Simulation summary

| Compound | Space group | System | Method | Remark | Formation energy [eV] |
|---|---|---|---|---|---|
| hexagonal yttrium oxide | P-3m1 | neutral vacant O site (4-fold site), 30-atom cell, Y-rich | DFT (PBE) | doubtful: it includes the strain energy of another functional's geometry | 0.47 |
| Na2Re2AsP | P4mm | neutral Re-on-Na antisite (next to 4 As, 4 Na, 1 P and 4 Re), under +3% of biaxial strain in the (001) plane, 24-atom cell, from the pure elements | PET-MAD-S 1.6 (machine-learned potential) | - | 3.19 |
| GaF3 | R-3c | neutral Ga vacancy, 32-atom cell, Ga-rich | SevenNet-l3i5 (machine-learned potential) | doubtful | 13.91 |
| InGa6As2Sb5 | R3m | neutral native As interstitial, 42-atom cell, from the pure elements | PET-MAD-S 1.6 (machine-learned potential) | - | 2.22 |